[r²SCAN] regular Si-Si bond with added O near the interface of nitrided SiO2 on Si(001), z = 1.2 Å into Si, with z = 0 at interface 1 (remark: one site in one model; shallow levels aren't counted): stable charge across the gap of Si = 0.00 e
[transition-state theory on rev-vdW-DF2//r2SCAN+rVV10] clean W(110), reaction HfCl4 → HfCl3* + Cl* at a full inhibitor layer of methanesulfonic acid (bound by MeSO3H → CH3SO3* + ½ H2; 6.1 per nm²), lateral cell area 1.48 nm², under 10 Pa of gas (remark: not checked against measurements; a product has no bond to the surface, and might desorb; an inhibitor lifts off the surface, over an unknown barrier; from a constrained structure, not a true saddle; includes a rearrangement of the surface; the inhibitors move aside, over an unknown barrier; with estimated vibrations): log10 of the reverse rate constant in s⁻¹ (250 °C) = 5.4
[rev-vdW-DF2 on r2SCAN+rVV10 geometries] a-Ga2O3, reaction Ga-O + H2O → Ga-OH + H-O of one molecule with one Ga-O bond, single 1.89 Å bond picked for low TS energy, attacked Ga 5-fold coordinated by O, leaving O 3-fold coordinated by Ga with its other bonds at 103° and 118° to this one (remark: barely checked against measurements; a learned potential made the glass; probably about 0.2 eV too low, to judge by coupled cluster on molecules; the search is unsure in glasses with a metal): transition-state energy (relative to the free gas and the empty glass) = -0.42 eV
[transition-state theory on rev-vdW-DF2//r2SCAN+rVV10] clean Pt(111), reaction Hf(NMe2)4 → C8H23HfN4* + H* (by C-H scission; Hf(NMe2)4 = tetrakis(dimethylamido)hafnium) at a full inhibitor layer of acetylacetone (enol) (bound by Hacac → C5H7O2* + ½ H2; 2.4 per nm²), lateral cell area 1.67 nm², under 10 Pa of gas (remark: not checked against measurements; assumes that the H is carried off; with estimated vibrations): log10 of the net rate per site in s⁻¹, ignoring competing reactions (150 °C) = -4.6, log10 of the net rate per site in s⁻¹, ignoring competing reactions (250 °C) = -4.9, log10 of the net rate per site in s⁻¹, ignoring competing reactions (350 °C) = -5.0